Computed values

compound, symmetry, system, functional, remark, formation energy per atom [eV atom⁻¹], measured
Sc₂Co₃Ir₃B₄, P6/mmm, 1:1 superlattice, mBEEF, doubtful: it includes the strain energy of another functional's geometry, -0.5, -
CaBeSbH, P3m1, -, DFT-PBEsol, -, -0.6, -
Zn₂GaMg, C2/m, -, DFT-PBEsol, -, 0.0, -
Ni₂B, P6₃/mmc, -, DFT-r2SCAN, -, -0.1, "Ni2B (tetragonal, I4/mcm): formation enthalpy -0.22 eV/atom (298 K)"